Simulation summary

1. pristine tetragonal SrTiO3(001) with SrO termination, etch step CH2F2(g) → CH2F (on 1 O and 1 Sr) + F (on 2 Sr), with the surface's Ti-O and Sr-O parted (CH2F2 breaking its C-F bond), surface unit cell of 1.21 nm²: ωB97M-V//r2SCAN+rVV10 (remark: not checked against measurements) adsorption energy before reaction (negative if bound) -0.54 eV, reaction energy with the separated reactants as the zero of energy -2.33 eV
2. Si0.5Ge0.5(100)-(2×1), with one H on each dimer atom, etch step (*Si)Si(OH)3 + H2O(g) → *SiH + Si(OH)4(g) (H2O breaking the last Si-Si back bond; once the site has reacted with 2 H2O), at the Si that starts bonded to O at 1.63, O at 1.64, O at 1.64 and Si at 2.35 Å, whose 2.35 Å bond breaks, 1.22 nm² cell: HSE06-D3(BJ)//r2SCAN+rVV10 with a CCSD(T) cluster correction (remark: not checked against measurements; one random arrangement of the alloy) reactant adsorption energy (negative if bound) -0.38 eV
3. otherwise saturated Cl/Si(001)-(2×1) surface, reaction GeH3SiH3(g) → GeH2SiH3* + H* (dissociative adsorption) at the two atoms of one dimer (bare Si and bare Si), 2.36 nm² surface cell: HSE06-D3(BJ)//r2SCAN+rVV10 (remark: not checked against measurements) reactant adsorption energy (negative if bound) -0.95 eV, E_rxn of the product vs. separated reactants -2.73 eV
4. α-quartz SiO2(10-10) with 7.6 vicinal silanols per nm², etch step (*O)2SiF2 + H2O(g) → (*O)SiF2(OH) + *OH (H2O breaking the Si-O back bond; once the site has reacted with 1 HF), 1.31 nm² cell: HSE06-D3(BJ)//r2SCAN+rVV10 (remark: not checked against measurements) reactant adsorption energy (negative if bound) -0.67 eV, product energy minus the sum of the isolated reactant energies -0.35 eV